Calculated properties

## Fe₅Co₂Ga (P4/mmm, tetragonal)
r2SCAN results
ρ_calc: 8.23 g/cc
energy above the lowest-energy combination of other phases: 70 meV/atom
atomization energy per atom: 4.56 eV atom⁻¹
N(EF): 0.59 per eV per atom

## YInTe₂ (R3̄m, rhombohedral)
r²SCAN+rVV10 results
ρ_calc: 5.70 g/cc
energy above the lowest-energy combination of other phases: 17 meV/atom
atomization energy per atom: 4.13 eV atom⁻¹
N(EF): 0.01 per eV per atom

## LaCoAl (C2/m, monoclinic)
r2SCAN results
ρ_calc: 6.18 g/cc
energy above the lowest-energy combination of other phases: 52 meV/atom
atomization energy per atom: 4.40 eV atom⁻¹

## NaYTe₂ (R3̄m, rhombohedral)
r²SCAN+rVV10 results
ρ_calc: 4.89 g/cc
atomization energy per atom: 4.20 eV atom⁻¹

## La₄₇Ni₁₅ZnC (Cm, monoclinic)
r2SCAN results
ρ_calc: 6.50 g/cc
energy above the lowest-energy combination of other phases: 27 meV/atom
atomization energy per atom: 4.27 eV atom⁻¹
N(EF): 1.02 per eV per atom

## Ru₃B₂ (P6̄2m, hexagonal)
r2SCAN results
ρ_calc: 9.94 g/cc
energy above the lowest-energy combination of other phases: 45 meV/atom
atomization energy per atom: 6.49 eV atom⁻¹
N(EF): 0.35 per eV per atom

## rhombohedral lanthanum oxyfluoride
r2SCAN results
ρ_calc: 6.04 g/cc
energy above the lowest-energy combination of other phases: -58 meV/atom
atomization energy per atom: 6.71 eV atom⁻¹
lab value: LaOF (phase not stated): density 6.02 g/cm³

## Pt₂Al (Pnma, orthorhombic)
r2SCAN results
ρ_calc: 15.82 g/cc
energy above the lowest-energy combination of other phases: -11 meV/atom
atomization energy per atom: 5.89 eV atom⁻¹
N(EF): 0.36 per eV per atom

## Ti₁₇Ta₃PtAu₁₁C₁₆ (P3m1, trigonal)
r2SCAN results
ρ_calc: 10.57 g/cc
energy above the lowest-energy combination of other phases: 19 meV/atom
atomization energy per atom: 6.37 eV atom⁻¹
N(EF): 0.40 per eV per atom

## AcMgSi (P4/nmm, tetragonal)
r2SCAN results
ρ_calc: 5.84 g/cc
energy above the lowest-energy combination of other phases: 11 meV/atom
atomization energy per atom: 3.80 eV atom⁻¹
N(EF): 0.28 per eV per atom

## TlCd₃TiTa₃O₁₄ (R3̄m, rhombohedral)
r²SCAN+rVV10 results
ρ_calc: 8.26 g/cc
energy above the lowest-energy combination of other phases: 3 meV/atom
atomization energy per atom: 5.93 eV atom⁻¹

## Cu₁₇S₈ (P2, monoclinic)
r²SCAN+rVV10 results
ρ_calc: 6.26 g/cc
energy above the lowest-energy combination of other phases: 93 meV/atom
atomization energy per atom: 3.91 eV atom⁻¹
N(EF): 0.10 per eV per atom

## monazite-type yttrium orthophosphate
r2SCAN results
ρ_calc: 4.49 g/cc
energy above the lowest-energy combination of other phases: 37 meV/atom
atomization energy per atom: 6.39 eV atom⁻¹
lab value: YPO4 (xenotime (zircon type), I41/amd): density 4.307 g/cm³ (299 K, X-ray diffraction)

## CsLiO (Cmce, orthorhombic)
optB86b-vdW results
ρ_calc: 4.40 g/cc
energy above the lowest-energy combination of other phases: 25 meV/atom

## AgAuV₂O₆ (Cmcm, orthorhombic)
r²SCAN+U results
ρ_calc: 5.12 g/cc
energy above the lowest-energy combination of other phases: 37 meV/atom

## SnSe (Imm2)
r²SCAN+rVV10 results
ρ_calc: 6.08 g/cc
atomization energy per atom: 3.52 eV atom⁻¹
N(EF): 0.01 per eV per atom
lab value: SnSe (Pnma): density 6.179 g/cm³ (273 K), cohesive energy 619 kJ/mol (heats of formation)